Q: What does DFT-r2SCAN give for the (100) surface of FeAl6 (Cmcm) (no spin)?
A: The electron work function is 3.97 eV.

Q: What does DFT-r2SCAN give for the (100) face of cubic Ru2TiGe (ruthenium titanium germanide) (Fm-3m)?
A: The surface energy per unit area is 2.85 J m-2.